At the r²SCAN on r²SCAN+rVV10 geometries level, a surface Al atom (bonded to 3 O, and to I of the adsorbate; 0.5 Å above the adsorbate-free surface's top heavy atom) beside reacted TiI4 (split into I3Ti (on Al and O) and I (on Al)) on clean α-Al2O3(0001) slab (coverage = 0.73/nm2) (remark: other products may be lower) shows a ground-state Bader charge of Al of 2.44 e and an atoms-in-molecules (AIM) charge on Al with the core vacancy present and its charge counted of 2.63 e.
According to r2SCAN meta-GGA, interstitial N in wurtzite aluminum nitride (charge state -1) has a Bader charge of one Al atom 3.0 Å from the defect center of 2.39 e, an average Bader charge of 2 N atoms 3.0 Å from the defect center of -2.40 e, an average Bader charge of 2 N atoms 3.2 Å from the defect center of -2.40 e, an average Bader charge of 2 Al atoms 3.4 Å from the defect center of 2.40 e and an average Bader charge of 2 N atoms 3.6 Å from the defect center of -2.39 e.
According to r²SCAN on r²SCAN+rVV10 geometries, a surface Al atom (bonded to 6 Ru and 2 Al, and to O of the adsorbate; 0.1 Å above the adsorbate-free surface's top heavy atom) beside intact adsorbed acetic acid on bare RuAl(110) (coverage 1.00 per nm²) has a ground-state Bader charge of Al of 1.94 e and an atoms-in-molecules (AIM) charge on Al with the core vacancy present and its charge counted of 0.74 e.